Computed values

## orthorhombic BaZr4Si2 in #41
r2SCAN results
average volume per atom: 27 Å^3/atom